crystal	space group	functional	remark	magnetic moment [μ_B/atom]
rock-salt CrN	Fm-3m	PBE+D2	not the ground state	1.2